First-principles data

compound; symmetry; case; functional; mean-field TC from exchange constants fitted to HSE06 energies of magnetic configurations [K]; Curie–Weiss temperature ΘCW from a spin-model fit to HSE06 energies of magnetic orders [K]; width of the magnon spectrum from mapping HSE06 energies of magnetic orders onto a spin model [meV]; Dsw (HSE06 energy mapping) [meV Å²]; experimental value
Y2Mo2O7; I41/a; transition: Curie; HSE06 fit to orders; 120; 120; 51; 40; Y2Mo2O7 (pyrochlore, Fd-3m): Curie-Weiss temperature -200 K (magnetic susceptibility)
FeVO3; R-3; transition: Curie; HSE06 fit to orders; 631; -403; 159; 352; -